Within HSE, C on Si's site with added H near the interface of nitrided SiO2 on the polar faces of 4H-SiC (Si-face 4H-SiC(0001)/nitrided SiO₂ interface 1, 0.7 Å on the 4H-SiC side) (remark: one site in one model; the passivant doesn't stay bonded at the defect; this method missed its lab check) is found to have a defect level (+1/0) above EV of 4H-SiC of 1.53 eV and a defect level (0/-1) above EV of 4H-SiC of 2.48 eV.